Ir(CH$_2$CHCH$_2$)(CO)$_3$/Ir(111) adsorption system by rev-vdW-DF2 (remark: a bond is so stretched that an adsorbate may be little more than its pieces; a ligand is bound by another atom than usual; some starts fell apart, so it may be short-lived) => change in zero-point energy upon adsorption 0.02 eV, adsorbate net charge from Bader charge analysis -0.39 e, ΔΦ upon adsorption (1 adsorbate per 1.61 nm²) -0.48 eV, highest adsorbate normal-mode frequency (harmonic approximation) 3146 cm-1